r²SCAN+rVV10 predicts that amorphous Te0.39Ge0.28Sb0.27Se0.06 (remark: a learned potential made the glass) has a constant-volume specific heat (harmonic approximation, 100 K) of 0.184 J g⁻¹ K⁻¹, a constant-volume specific heat (harmonic approximation, 150 K) of 0.207 J g⁻¹ K⁻¹, a constant-volume specific heat (harmonic approximation, 200 K) of 0.217 J g⁻¹ K⁻¹, a constant-volume specific heat (harmonic approximation, 250 K) of 0.222 J g⁻¹ K⁻¹, a constant-volume specific heat (harmonic approximation, 300 K) of 0.225 J g⁻¹ K⁻¹ and a constant-volume specific heat (harmonic approximation, 400 K) of 0.228 J g⁻¹ K⁻¹.

r²SCAN+rVV10 predicts that amorphous Ge0.47S0.32Se0.21 (remark: a learned potential made the glass) has a constant-volume specific heat (harmonic approximation, 100 K) of 0.251 J g⁻¹ K⁻¹, a constant-volume specific heat (harmonic approximation, 150 K) of 0.314 J g⁻¹ K⁻¹, a constant-volume specific heat (harmonic approximation, 200 K) of 0.348 J g⁻¹ K⁻¹, a constant-volume specific heat (harmonic approximation, 250 K) of 0.367 J g⁻¹ K⁻¹, a constant-volume specific heat (harmonic approximation, 300 K) of 0.379 J g⁻¹ K⁻¹ and a constant-volume specific heat (harmonic approximation, 400 K) of 0.391 J g⁻¹ K⁻¹.

r²SCAN+rVV10 gives amorphous Al0.83Lu0.12Si0.05O1.52 (remark: a learned potential made the glass) a mean Born charge of Al of 2.75 e, a mean Born charge of Lu of 3.48 e, a mean Born charge of O of -1.87 e and a mean Born charge of Si of 3.16 e.

r²SCAN+rVV10 predicts that amorphous Hf0.85Si0.1Al0.05O1.98 (remark: a learned potential made the glass; this method failed its lab check; its conductivities tend to be low) has an Allen-Feldman thermal conductivity at 100 K of 0.383 W/(m K), an Allen-Feldman thermal conductivity at 150 K of 0.532 W/(m K), an Allen-Feldman thermal conductivity at 200 K of 0.649 W/(m K), an Allen-Feldman thermal conductivity at 250 K of 0.736 W/(m K), an Allen-Feldman thermal conductivity at 400 K of 0.879 W/(m K) and an Allen-Feldman thermal conductivity at 500 K of 0.925 W/(m K).

r²SCAN+rVV10 predicts that amorphous aluminum silicon oxynitride (Si/(Al+Si) = 0.44, N/(N+O) = 0.44) (remark: a learned potential made the glass) has a constant-volume specific heat (harmonic approximation, 500 K) of 0.988 J g⁻¹ K⁻¹ and a constant-volume specific heat (harmonic approximation, 600 K) of 1.05 J g⁻¹ K⁻¹.

r²SCAN+rVV10 predicts that amorphous Se0.39Ge0.35Si0.26 (remark: a learned potential made the glass) has a mean Born charge of Ge of 0.86 e, a mean Born charge of Se of -1.68 e and a mean Born charge of Si of 1.35 e.

r²SCAN+rVV10 predicts that amorphous silicon yttrium aluminum oxynitride (Y/(Si+Y+Al) = 0.14, Al/(Si+Y+Al) = 0.05, N/(N+O) = 0.19) (remark: a learned potential made the glass; this method failed its lab check; its conductivities tend to be low) has an Allen–Feldman thermal conductivity κ_AF at 300 K of 0.868 W/(m K) and a thermal diffusivity coefficient at 300 K of 0.451 mm²/s.

DFT (r2SCAN) predicts that amorphous Hf35Y34Zr31 oxynitride with 34% N (remark: a learned potential made the glass) has an ε(0) of 23.087.